- oxygen vacancy near the interface between nitrided SiO2 and the polar faces of 4H-SiC, 5.4 Å into the amorphous SiO2 from interface 2, the C face, (000-1), of 4H-SiC against nitrided SiO2, at a site bonded to 2 Si, Fermi level at the VBM of 4H-SiC, against O2 molecules: HISS (remark: one site in one model; not checked against measurements) E^f (q = 0) 6.32 eV
- Al(CH3CH(CH2)CH3)F adsorbed on Al-terminated Al3Ti(110): optB88-vdW//rev-vdW-DF2 (remark: the same calculation in rev-vdW-DF2 missed its lab check) energy of formation from Al(s), CH4(g), HF(g) and H2(g) -0.37 eV
- interstitial O2 in an amorphous In–Ga–Zn oxide with atomic ratio In:Ga:Zn = 2:3:1, at a site next to a void, relaxing in charge state 0 to triplet O2 with one O–In bond of 2.56 Å and the other O not bonded to any metal, Fermi level at the CBM, relative to O2 gas: hybrid DFT (HSE06) (remark: a learned potential made the glass; not checked against measurements, and a related check on crystals missed; without dispersion; one site in one model) defect formation energy E^f[X^q] for q = 0 1.26 eV, defect formation energy E^f[X^q] for q = -1 0.70 eV, defect formation energy E^f[X^q] for q = -2 -0.07 eV
- Mo(321) with adsorbed Mo(CH2CHCH2)(CO)2: optB88-vdW//rev-vdW-DF2 (remark: the same calculation in rev-vdW-DF2 missed its lab check) energy of formation from Mo(s), CH4(g), H2O(g) and H2(g) 2.31 eV